| Formula | System | Functional | Remark | ¹⁷⁷Hf HFC principal value Aii (lowest in magnitude) [MHz] | ¹⁷⁷Hf HFC principal value Aii (second largest in magnitude) [MHz] | ¹⁷⁷Hf A-tensor eigenvalue of largest magnitude [MHz] |
|---|---|---|---|---|---|---|
| monoclinic hafnium oxide | vacancy–lutetium defect pair (V_{O}–Lu_{Hf}), charge 0, spin 1/2, on the O site with 3 Hf at a mean 2.08 Å, about C1 symmetry, nucleus: Hf with 6 O at 2.03 to 2.22 Å, with the most spin | HSE06 hybrid DFT | hardly checked against measurements for such a metal; the orbital term is left out, and may be large; the isotropic part lacks core polarization | 155 | 160 | 199 |